Within LDA, a neutral Se vacancy (next to 4 Mo) in NaMo6Se8 (R-3) (30-atom cell) is found to have an electronic density of states near the Fermi level (within about 0.4 eV) of 0.462 states/eV per atom.
Within AM05, a rhodium substitutional on calcium (RhCa) in CaAl₂O₄ (P2₁/m) (1 of 4 replaced) is found to have a computed gap between the highest occupied and lowest unoccupied levels of 0.837 eV.
A (100)-oriented surface of Y₄CS₃ (I4/mmm) (film thickness 8.1 Å) was studied in r2SCAN, where its computed E_g equals 0.00 eV.
BaCa₂Ag₃O₆ (C2/m) was studied in HSE06, where its electronic density of states near the Fermi level (within about 0.4 eV) equals 0.123 states/eV per atom.
Within HSE06, ordered FeSi₀.₈₇₅Ge₀.₁₂₅ (R3) (remark: doubtful) is found to have a conduction-band effective mass of 3.59 m_0.
Within r2SCAN, In₂Ga₂SnO₈ (P1̄) is found to have an a of 3.164 angstrom, a cell parameter along the b axis of 6.039 angstrom and a c of 8.706 angstrom.
Within HSE06+BSE, an isolated sheet of GaSe₂ (P1̄) (1 ML) is found to have a lowest direct exciton binding energy of 0.908 eV and an energy of the first bright exciton of 0.968 eV.
The (010) surface of YNbO4 (P2/c) (10.8 Å film) was studied in BEEF-vdW, where its IP equals 7.34 eV.
Within SevenNet-0 (machine-learned potential), a bismuth substitutional on antimony (BiSb) (8-fold site) in Nb₂AlSb₃ (P4̄m2) (1 of 24 replaced) is found to have an energy of substitution of 1.25 eV.
In the lab, bulk GeBiSbTe4 (trigonal, R-3m) shows a band gap of 0.2 eV. Within GW (G₀W₀@r2SCAN), a sheet of GeBiSbTe4 (Pm) (1 layer) is found to have a computed E_g of 0.84 eV.
The (101) surface of BaMg2Bi2 (I4/mmm) (17.6 Å film) was studied in AM05, where its electron affinity (EA) equals 3.47 eV.
Ca3PdZn8 (C2/m) was studied in PBEsol (remark: doubtful: it relaxed to a cell whose proportions differ from the given one's by over 8%; without LO-TO splitting), where its ω_max(Γ) equals 224 cm^-1.
Within r2SCAN, a cadmium substitutional on zinc (CdZn) in Sr₂ZnS₃ (Pnma) (1 of 8 replaced) is found to have an energy of substitution of 0.52 eV.
Ru3Ir2NiAl2 (P4/mmm) was studied in SevenNet-0 (machine-learned potential), where its Voigt–Reuss–Hill shear modulus equals 66.24 GPa, its modulus of elasticity (Hill average) equals 181.2 GPa, its C11 equals 330.2 GPa, its C12 equals 196.5 GPa, its C13 equals 198.8 GPa and its C33 equals 239.8 GPa.
Within HSE06, a neutral missing aluminum atom (VAl) (next to 9 Al and 3 Ni) in NiCuAl₂ (Cm) (36 atoms per supercell) is found to have an electronic density of states near the Fermi level (within about 0.4 eV) of 0.366 states/eV per atom.
Within SOGGA, ordered Rb₀.₇₅K₀.₂₅GaH (Pm) is found to have a heat of formation of -0.15 eV atom⁻¹.
The (001) surface of Rb2SrSnTe4 (I-42m) (11.9 Å film) was studied in r2SCAN, where its electron affinity (EA) equals 4.00 eV.
A neutral missing aluminum atom (VAl) (site 1 of 2) in Nb₁₂MoAl₃ (Pmmm) (32 atoms per supercell) was studied in r2SCAN, where its average nearest-neighbor outward relaxation at the defect site equals 0.023 angstrom and its maximum atomic displacement in the host lattice equals 0.051 angstrom.
Within TM, a neutral missing arsenic atom (VAs) (site 2 of 4) in ordered In₀.₅Ga₀.₅P₀.₅As₀.₅ (R3m) (48-atom simulation cell, with respect to the elemental phases) (remark: doubtful: it includes the strain energy of another functional's geometry) is found to have a defect formation enthalpy ΔH_f of 2.06 eV.
Within r2SCAN+rVV10, ordered Cr₃Sn₀.₅Si₀.₅ (Pm3̄) is found to have a V/N of 12.3 Å3/atom.
A (010)-oriented surface of LaCuO₃ (Pbcm) (film thickness 12.6 Å) was studied in HISS, where its computed E_g (direct) equals 3.064 eV.
The (010) surface of BaZnO2 (Pna21) (11.0 Å film) was studied in PET-OMAD-S (machine-learned potential), where its surface energy σ equals 0.53 J/m2.
A (110)-oriented surface of Cu₇Al₃ (C2/m) (film thickness 14.3 Å) was studied in r2SCAN (remark: doubtful: the cells may differ in a second way, such as a distortion that only some of them made, so their differences needn't come from the stated change), where its vacuum work function equals 4.63 eV.
Within HSE03, a (100)-oriented surface of LaFe₂AlO₆ (Imm2) (film thickness 8.4 Å) is found to have a largest local spin magnetic moment μ_spin of 4.109 Bohr magnetons.